Task: estimate the G0W0@ωB97X-D3(BJ)//ωB97X-D3(BJ) result for gaseous HtBu-amd (name: N,N'-di-tert-butylacetamidine).
Answer: binding energy of occupied level 7 counted down from the HOMO, degenerate levels counted once 12.7 eV, binding energy of occupied level 8 counted down from the HOMO, degenerate levels counted once 12.8 eV, binding energy of occupied level 9 counted down from the HOMO, degenerate levels counted once 13.6 eV, binding energy of occupied level 10 counted down from the HOMO, degenerate levels counted once 14.1 eV, binding energy of occupied level 11 counted down from the HOMO, degenerate levels counted once 14.5 eV and binding energy of occupied level 12 counted down from the HOMO, degenerate levels counted once 15.0 eV

Q: What does G0W0@ωB97X-D3(BJ)//ωB97X-D3(BJ) give for gaseous SiMe2Br (name: bromodimethylsilicon) (remark: not checked against measurements)?
A: The binding energy of occupied level 7 counted down from the HOMO, degenerate levels counted once is 12.1 eV, the binding energy of occupied level 8 counted down from the HOMO, degenerate levels counted once is 14.4 eV, the binding energy of occupied level 9 counted down from the HOMO, degenerate levels counted once is 14.9 eV, the binding energy of occupied level 10 counted down from the HOMO, degenerate levels counted once is 15.7 eV, the binding energy of occupied level 11 counted down from the HOMO, degenerate levels counted once is 16.3 eV and the binding energy of occupied level 12 counted down from the HOMO, degenerate levels counted once is 22.6 eV.